Computed values

amorphous Al2O3 bearing 7.2 fluorine atoms per square nanometer, surface F atom (bonded to Al, and to Al of the adsorbate; 0.6 Å below the adsorbate-free surface's top heavy atom; one of 2 alike) beside reacted AlMe3 (split into C2H6Al (on F) and CH3 (on Al)), adsorbed at a surface density of 0.90 × 10¹⁴ per cm² by r²SCAN on r²SCAN+rVV10 geometries (remark: one small patch, and a learned potential made the glass; the surface is metastable, as it has a lower form; other products may be lower) => net Bader charge of the fluorine atom in the ground state -0.90 e, net Bader charge of the core-ionized fluorine atom, core-hole charge included -0.08 e, full span of initial-state F 1s XPS shifts within the set of like atoms (highest − lowest) 0.17 eV